Simulation summary

We ran DFT-PBEsol on Mg7Sc7P2Se12 in P1 (middle pair) (remark: doubtful: the reference from which the result counts may be unsound) and found that its pair association energy (negative favors association) is 0.000 eV.

When orthorhombic MgIn<sub>3</sub>Ga<sub>2</sub>O<sub>8</sub> in #44 is calculated with vdW-DF3-opt1 (remark: doubtful: it includes the strain energy of another functional's geometry), the enthalpy of mixing ΔH<sub>mix</sub> from the F-43m end members MgGa<sub>5</sub>O<sub>8</sub> and MgIn<sub>5</sub>O<sub>8</sub> is 15.87 meV/atom.

We ran DFT (r2SCAN) on the (11-20) surface of YAgSe2 in P-3m1 (16.1 Å film) and found that its γ<sub>surf</sub> is 0.67 J/m2.

We ran r2SCAN+rVV10 on monoclinic ordered W<sub>0.25</sub>Mo<sub>0.75</sub>P<sub>1.5</sub>Sb<sub>0.5</sub> in #8 and found that its density of states within about 0.4 eV of the Fermi energy is 0.193 states/eV per atom.

We ran MACE-MPA-0 (machine-learned potential) on orthorhombic HfSnGe<sub>2</sub>O<sub>8</sub> in #44 (remark: without LO-TO splitting) and found that its top zone-centre optical mode is 795 cm^-1.

We ran HISS on the cubic CuZnBi (110) surface in #216 (thickness t = 8.7 Å) and found that its computed band gap E<sub>g</sub> is 0.00 eV.

When chromium replacing iron in beta-lithium iron phosphate (on 1 of 4 sublattice sites) is calculated with hybrid DFT (HSE06) (remark: doubtful), the computed largest gap near E<sub>F</sub> is 3.010 eV.

When copper replacing silver in tetragonal Ti<sub>2</sub>Ag in #139 (on 1 of 9 sublattice sites) is calculated with SG4, the density of states within about 0.4 eV of the Fermi energy is 0.816 states/eV per atom.

When the tetragonal Pd<sub>8</sub>In (110) surface in #139 (thickness t = 11.8 Å) is calculated with hybrid DFT (HSE06), the computed band gap E<sub>g</sub> is 0.00 eV.

When Sr substituting for Ca (14-fold site) in Ca9Sn3O2 in P-3m1 (1 in 18) is calculated with DFT (r2SCAN), the unit-cell parameter a is 6.931 Å, the lattice constant c is 8.491 Å, the mean dopant–neighbour distance over the 2 closest atoms is 2.547 Å and the volume change per atom is 1.352 %.

We ran hybrid DFT (HSE06) on Ta4Nb2Mo in Cmmm and found that its V/N is 18.0 Å³ per atom.

We ran PET-MAD-S 1.6 (machine-learned potential) on LaYGa2Al2 in P-3m1 and found that its heat of formation is -0.69 eV per atom.

We ran DFT-PBEsol on rhombohedral ordered TiPtGe<sub>0.5</sub>Si<sub>0.5</sub> in #160 (remark: doubtful) and found that its mean electronic dielectric constant ε<sub>∞</sub> is 18.55 and its mean long-wavelength refractive index is 4.307.

We ran r2SCAN+D3(BJ) on the neutral sulfur vacancy (site 1 of 4) in orthorhombic TaNb<sub>2</sub>WS<sub>8</sub> in #44 (24-atom cell, chemical potentials of the pure elements) and found that its defect formation energy is 3.62 eV.

We ran r2SCAN+SOC on tetragonal Ba<sub>2</sub>Sr<sub>2</sub>Bi<sub>2</sub>S in #139 and found that its direction-averaged hole mass m<sub>h</sub> (harmonic mean) is 0.233 m_0.

When Pt5Zn in P4/mmm is calculated with DFT (r2SCAN), the heat of formation is -0.21 eV per atom.

We ran DFT-PBEsol on C substituting for O (next to 2 Sn) in Ba3ScSn2O9 in P-3m1 (1 in 18) and found that its density of states within about 0.4 eV of the Fermi energy is 0.295 states/eV per atom.

When tetragonal Hf<sub>2</sub>TiSi<sub>2</sub> in #127 is calculated with HISS, the density of states within about 0.4 eV of the Fermi energy is 0.521 states/eV per atom.

We ran hybrid DFT (HSE06) on the (11-20) surface of MgCd2HgTe4 in P3m1 (9.2 Å film) and found that its E<sub>vac</sub> − E<sub>CBM</sub> is 3.66 eV.

We ran SOGGA on the tetragonal YTiIr<sub>2</sub>Al (100) surface in #119 (thickness t = 8.0 Å) and found that its density of states within about 0.2 eV of the Fermi energy is 0.830 states/eV per atom.

We ran r2SCAN+rVV10 on the neutral nitrogen vacancy (site 3 of 8) in trigonal ordered Sc<sub>0.5</sub>In<sub>0.125</sub>Ga<sub>0.375</sub>N in #156 (48-atom cell, chemical potentials of the pure elements) and found that its defect formation energy is 4.99 eV.

When aluminum replacing nickel (site 5 of 5) in monoclinic Mn<sub>4</sub>Fe<sub>3</sub>Ni<sub>5</sub> in #8 (on 1 of 15 sublattice sites) is calculated with DFT-PBEsol (remark: not the ground state; doubtful: the cells may be in different spin or electronic states, so their differences needn't come from the stated change), the density of states within about 0.4 eV of the Fermi energy is 1.179 states/eV per atom, the spin polarisation near the Fermi level is -12.88 %, the net spin magnetisation per cell is 7.553 Bohr magnetons and the maximum spin magnetic moment on a single atom is 2.539 Bohr magnetons.

We ran RS-DDH on monoclinic Ba<sub>2</sub>MgO<sub>3</sub> in #15 and found that its computed largest gap near E<sub>F</sub> is 5.993 eV and its computed energy separation between the highest filled and lowest empty states is 5.993 eV.

We ran PET-OMAD-S (machine-learned potential) on a neutral aluminum-on-niobium antisite defect (14-fold site) in tetragonal Nb<sub>3</sub>Ru<sub>4</sub>Al in #123 (32-atom cell, chemical potentials of the pure elements) and found that its defect formation energy is -1.70 eV.